compound  symmetry  theory  K_0 [GPa]
Pd₂CuAu  P4/mmm  EAM (force field)  166
ScAgSe2  P-421m  PBEsol  68
AsSeCl  P3m1  rev-vdW-DF2  31
LuPt₃B  P4mm  PET-OMAD-S (machine-learned potential)  190
ordered BaSi₀.₅Ge₀.₅  Amm2  PBEsol  35
Na₂CdTiO₄  I-4  SevenNet-l3i5+D3(BJ) (machine-learned potential)  67
ordered PbHf₀.₅Ti₀.₅O₃  Imm2  HISS+SOC  130
BaCu2Si  R-3m  HSE06  58